Simulation summary

a-GaZnO (Ga:Zn = 5:1), O atom (bonded to 3 Ga; 3.62 Å from the defect) at interstitial H (charge +1; as a hydroxyl; nearest metals Ga at 2.3 Å, Zn at 2.4 Å, Zn at 2.8 Å, Ga at 3.0 Å and Ga at 3.3 Å) by LAK on r2SCAN geometries (remark: such values missed their lab check; a learned potential made the glass) → quadrupole coupling C_Q of ¹⁷O 6.20 MHz
a-InGaO (In:Ga = 1:5), O atom (bonded to 4 Ga; to 3 Ga without the defect; 3.40 Å from the defect) at an O vacancy holding one H (charge +1; as H on metal; the missing O was bonded to 3 Ga; nearest metals Ga at 1.8 Å, Ga at 2.0 Å, Ga at 2.1 Å, Ga at 3.1 Å and Ga at 3.6 Å) by HSE06 on r2SCAN geometries (remark: such values missed their lab check; a learned potential made the glass) → quadrupole coupling C_Q of ¹⁷O -2.19 MHz
a-InGaO (In:Ga = 1:2), O atom (bonded to 2 In and 1 Ga; 3.46 Å from the defect) at interstitial H (charge +1; as a hydroxyl; nearest metals Ga at 2.3 Å, Ga at 2.7 Å, In at 2.7 Å, Ga at 2.8 Å and Ga at 2.9 Å) by LAK on r2SCAN geometries (remark: such values missed their lab check; a learned potential made the glass; includes a lasting rearrangement of the glass) → quadrupole coupling C_Q of ¹⁷O 5.89 MHz
a-InGaO (In:Ga = 2:1), O atom (bonded to 3 In and 1 Ga at 2.00 to 2.24 Å) (the higher in coupling of 2 such), defect-free, quenched sample 3 by LAK on r2SCAN geometries (remark: such values missed their lab check; a learned potential made the glass) → quadrupole coupling C_Q of ¹⁷O 2.11 MHz
a-InZnO (In:Zn = 1:5), O atom (bonded to 4 Zn at 1.99 to 2.20 Å), defect-free, quenched sample 5 by LAK on r2SCAN geometries (remark: such values missed their lab check; a learned potential made the glass) → quadrupole coupling C_Q of ¹⁷O 2.51 MHz
a-InZnO (In:Zn = 2:1), O atom (bonded to 3 In and 1 Zn at 1.91 to 2.37 Å), defect-free, quenched sample 8 by LAK on r2SCAN geometries (remark: such values missed their lab check; a learned potential made the glass) → quadrupole coupling C_Q of ¹⁷O 2.67 MHz
In-Ga-Zn oxide (amorphous, 1:4:1 metal atomic ratio), O atom (bonded to 1 In and 2 Ga; 2.50 Å from the defect) at interstitial H (charge -1; as H on metal; nearest metals Ga at 1.5 Å, Ga at 2.6 Å, Ga at 2.6 Å, In at 2.9 Å and Zn at 3.2 Å) by HSE06 on r2SCAN geometries (remark: such values missed their lab check; a learned potential made the glass; usually not the lowest form at this charge; includes a lasting rearrangement of the glass) → quadrupole coupling C_Q of ¹⁷O 5.71 MHz
In-Ga-Zn oxide (amorphous, 2:3:1 metal atomic ratio), O atom (bonded to 1 In, 1 Ga and 1 Zn; to 2 In, 1 Ga and 1 Zn without the defect; 1.90 Å from the defect) at an O vacancy (charge +2; the missing O was bonded to 2 In, 1 Ga and 1 Zn; nearest metals In at 2.0 Å, Zn at 2.0 Å, In at 2.4 Å, Ga at 2.6 Å and Ga at 3.6 Å) by r2SCAN meta-GGA (remark: such values missed their lab check; a learned potential made the glass) → quadrupole coupling C_Q of ¹⁷O 3.94 MHz, field-gradient asymmetry η 0.60
a-InZnO (In:Zn = 5:1), O atom (bonded to 3 In and 2 Zn; 3.97 Å from the defect) at two interstitial H from a split H2 (charge 0; as one H on metal and a hydroxyl; the metals nearest to either H are In at 1.8 Å, Zn at 2.3 Å, In at 2.6 Å, In at 2.8 Å and In at 3.2 Å) by LAK on r2SCAN geometries (remark: such values missed their lab check; a learned potential made the glass) → quadrupole coupling C_Q of ¹⁷O 1.70 MHz
In-Ga-Zn oxide (amorphous, 3:2:1 metal atomic ratio), O atom (bonded to 2 In and 1 Ga; 1.63 Å from the defect) at interstitial H (charge +1; as a hydroxyl; nearest metals In at 2.6 Å, In at 2.6 Å, Ga at 2.6 Å, Ga at 2.7 Å and In at 3.0 Å) by LAK on r2SCAN geometries (remark: such values missed their lab check; a learned potential made the glass) → quadrupole coupling C_Q of ¹⁷O 2.79 MHz
a-GaZnO (Ga:Zn = 1:1), O atom (bonded to 1 Ga and 2 Zn; 4.00 Å from the defect) at interstitial H (charge -1; as a hydroxyl; nearest metals Zn at 2.4 Å, Zn at 2.4 Å, Zn at 2.5 Å, Zn at 2.6 Å and Ga at 2.7 Å) by LAK on r2SCAN geometries (remark: such values missed their lab check; a learned potential made the glass; metals trap two of the electrons; includes a lasting rearrangement of the glass) → quadrupole coupling C_Q of ¹⁷O 4.44 MHz
a-InGaO (In:Ga = 1:1), O atom (bonded to 2 In and 2 Ga; to 1 In and 2 Ga without the defect; 3.08 Å from the defect) at an O vacancy (charge +2; the missing O was bonded to 3 In; nearest metals In at 2.7 Å, In at 2.7 Å, Ga at 2.8 Å, In at 2.9 Å and In at 3.2 Å) by LAK on r2SCAN geometries (remark: such values missed their lab check; a learned potential made the glass) → quadrupole coupling C_Q of ¹⁷O 3.57 MHz
In-Ga-Zn oxide (amorphous, 2:1:3 metal atomic ratio), O atom (bonded to 2 Ga and 1 Zn at 1.84 to 1.97 Å), defect-free, quenched sample 5 by r2SCAN with semicore states (remark: such values missed their lab check; a learned potential made the glass) → quadrupole coupling C_Q of ¹⁷O 3.08 MHz
a-GaZnO (Ga:Zn = 1:5), O atom (bonded to 4 Zn at 1.94 to 1.97 Å), defect-free, quenched sample 7 by LAK on r2SCAN geometries (remark: such values missed their lab check; a learned potential made the glass) → quadrupole coupling C_Q of ¹⁷O 1.57 MHz
In-Ga-Zn oxide (amorphous, 1:2:1 metal atomic ratio), O atom (of a hydroxyl; neighbours Ga at 1.87 Å (which has 4 O), Ga at 1.89 Å (5 O); H at 1.016 Å; 1.02 Å from the defect) at interstitial H (charge +1; as a hydroxyl; nearest metals Ga at 2.3 Å, Ga at 2.6 Å, In at 2.7 Å, Ga at 2.8 Å and In at 3.0 Å) by HSE06 on r2SCAN geometries (remark: such values missed their lab check; a learned potential made the glass) → quadrupole coupling C_Q of ¹⁷O 6.39 MHz, field-gradient asymmetry η 0.53
In-Ga-Zn oxide (amorphous, 2:1:1 metal atomic ratio), O atom (bonded to 2 In and 1 Zn; 3.45 Å from the defect) at an O vacancy holding one H (charge -1; as H on metal; the missing O was bonded to 1 In, 1 Ga and 1 Zn; nearest metals Ga at 1.5 Å, In at 1.9 Å, Zn at 2.4 Å, Ga at 3.4 Å and Ga at 3.6 Å) by LAK on r2SCAN geometries (remark: such values missed their lab check; a learned potential made the glass; it may ionize in a larger cell; metals trap two of the electrons, and in HSE06 such forms are almost never as stable as charge +1) → quadrupole coupling C_Q of ¹⁷O 4.33 MHz
amorphous In-Zn oxide (In:Zn = 1:1), O atom (bonded to 2 In and 2 Zn; 3.20 Å from the defect) at an O vacancy (charge 0; the missing O was bonded to 2 In and 2 Zn; nearest metals In at 1.4 Å, Zn at 1.7 Å, In at 2.6 Å, Zn at 2.7 Å and Zn at 3.0 Å) by LAK on r2SCAN geometries (remark: such values missed their lab check; a learned potential made the glass; it may ionize in a larger cell) → quadrupole coupling C_Q of ¹⁷O -2.42 MHz
amorphous In-Ga-Zn oxide (In:Ga:Zn = 1:1:2), O atom (bonded to 2 In and 2 Zn; 3.29 Å from the defect) at an O vacancy (charge 0; the missing O was bonded to 2 In, 1 Ga and 1 Zn; nearest metals Ga at 1.6 Å, In at 1.9 Å, Zn at 2.3 Å, In at 2.7 Å and Ga at 3.0 Å) by LAK on r2SCAN geometries (remark: such values missed their lab check; a learned potential made the glass; includes a lasting rearrangement of the glass) → quadrupole coupling C_Q of ¹⁷O 1.46 MHz
a-InZnO (In:Zn = 1:3), O atom (bonded to 1 In and 3 Zn at 1.94 to 2.11 Å), defect-free, quenched sample 6 by r2SCAN with semicore states (remark: such values missed their lab check; a learned potential made the glass) → quadrupole coupling C_Q of ¹⁷O 2.06 MHz
a-InGaO (In:Ga = 3:1), O atom (bonded to 2 In and 2 Ga; 3.18 Å from the defect) at interstitial H (charge +1; as a hydroxyl; nearest metals Ga at 2.4 Å, In at 2.6 Å, In at 2.7 Å, In at 3.4 Å and In at 3.6 Å) by r2SCAN meta-GGA (remark: such values missed their lab check; a learned potential made the glass) → quadrupole coupling C_Q of ¹⁷O -3.36 MHz, field-gradient asymmetry η 0.76
In-Ga-Zn oxide (amorphous, 1:3:6 metal atomic ratio), O atom (bonded to 2 In and 2 Zn; 2.54 Å from the defect) at an O vacancy holding two H (charge +2; as one H on metal and a hydroxyl; the missing O was bonded to 3 In and 1 Zn; nearest metals In at 2.2 Å, In at 2.4 Å, Zn at 2.5 Å, In at 3.1 Å and In at 3.2 Å) by HSE06 on r2SCAN geometries (remark: such values missed their lab check; a learned potential made the glass) → quadrupole coupling C_Q of ¹⁷O -2.63 MHz
In-Ga-Zn oxide (amorphous, 1:1:4 metal atomic ratio), O atom (bonded to 2 In and 2 Zn at 2.01 to 2.15 Å), defect-free, quenched sample 5 by LAK on r2SCAN geometries (remark: such values missed their lab check; a learned potential made the glass) → quadrupole coupling C_Q of ¹⁷O 1.69 MHz
In-Ga-Zn oxide (amorphous, 1:3:2 metal atomic ratio), O atom (bonded to 2 In and 2 Ga; 3.91 Å from the defect) at an O vacancy with one H 2.1 Å away (charge -1; as H on metal; the missing O was bonded to 1 In, 1 Ga and 1 Zn; the metals nearest to the vacant site are Zn at 1.5 Å, Ga at 1.6 Å, In at 2.4 Å, Ga at 3.1 Å and Zn at 3.3 Å) by LAK on r2SCAN geometries (remark: such values missed their lab check; a learned potential made the glass; the structure isn't a minimum in HSE06; metals trap two of the electrons, and in HSE06 such forms are almost never as stable as charge +1) → quadrupole coupling C_Q of ¹⁷O 3.50 MHz
In-Ga-Zn oxide (amorphous, 5:1:6 metal atomic ratio), O atom (neighbours Zn at 2.01 Å (which has 4 O), Zn at 2.03 Å (5 O), Zn at 2.04 Å (3 O), Zn at 2.05 Å (5 O); 3.37 Å from the defect) at an O vacancy with one H 2.4 Å away (charge -1; as H on metal; the missing O was bonded to 1 In and 2 Zn; the metals nearest to the vacant site are Zn at 1.5 Å, Zn at 1.6 Å, In at 2.4 Å, Zn at 2.8 Å and Zn at 2.9 Å) by r2SCAN meta-GGA (remark: such values missed their lab check; a learned potential made the glass; it may ionize in a larger cell; metals trap two of the electrons, and in HSE06 such forms are almost never as stable as charge +1) → quadrupole coupling C_Q of ¹⁷O -1.76 MHz, field-gradient asymmetry η 0.81
amorphous In-Zn oxide (In:Zn = 1:2), O atom (bonded to 2 In and 2 Zn; 2.88 Å from the defect) at interstitial H (charge -1; as H on metal; nearest metals Zn at 1.7 Å, Zn at 1.8 Å, In at 2.9 Å, Zn at 3.0 Å and Zn at 3.2 Å) by LAK on r2SCAN geometries (remark: such values missed their lab check; a learned potential made the glass; usually not the lowest form at this charge) → quadrupole coupling C_Q of ¹⁷O 2.47 MHz
In-Ga-Zn oxide (amorphous, 10:1:1 metal atomic ratio), O atom (bonded to 3 In and 1 Ga at 1.87 to 2.56 Å), defect-free, quenched sample 6 by r2SCAN with semicore states (remark: such values missed their lab check; a learned potential made the glass) → quadrupole coupling C_Q of ¹⁷O 3.39 MHz
glassy Ga2O3, O atom (bonded to 3 Ga; 3.46 Å from the defect) (the lower in coupling of 2 such) at interstitial H (charge +1; as a hydroxyl; nearest metals Ga at 2.3 Å, Ga at 2.3 Å, Ga at 2.5 Å, Ga at 2.5 Å and Ga at 3.1 Å) by r2SCAN meta-GGA (remark: such values missed their lab check; a learned potential made the glass) → quadrupole coupling C_Q of ¹⁷O 6.34 MHz, field-gradient asymmetry η 0.23
In-Ga-Zn oxide (amorphous, 3:1:2 metal atomic ratio), O atom (bonded to 3 In and 1 Zn; 3.81 Å from the defect) at interstitial H (charge -1; as a hydroxyl; nearest metals Ga at 2.3 Å, Zn at 2.5 Å, In at 2.6 Å, In at 2.8 Å and Zn at 2.8 Å) by r2SCAN meta-GGA (remark: such values missed their lab check; a learned potential made the glass; it may ionize in a larger cell; metals trap two of the electrons, and in HSE06 such forms are almost never as stable as charge +1) → quadrupole coupling C_Q of ¹⁷O -2.08 MHz, field-gradient asymmetry η 0.81
In-Ga-Zn oxide (amorphous, 3:1:1 metal atomic ratio), O atom (bonded to 3 In and 1 Zn at 2.00 to 2.26 Å), defect-free, quenched sample 6 by r2SCAN with semicore states (remark: such values missed their lab check; a learned potential made the glass) → quadrupole coupling C_Q of ¹⁷O 3.88 MHz
amorphous Ga-Zn oxide (Ga:Zn = 1:2), O atom (bonded to 1 Ga and 2 Zn; 3.69 Å from the defect) at an O vacancy (charge +2; the missing O was bonded to 2 Ga and 2 Zn; nearest metals Zn at 2.1 Å, Ga at 2.2 Å, Ga at 2.5 Å, Zn at 2.6 Å and Zn at 3.1 Å) by LAK on r2SCAN geometries (remark: such values missed their lab check; a learned potential made the glass; includes a lasting rearrangement of the glass) → quadrupole coupling C_Q of ¹⁷O 4.64 MHz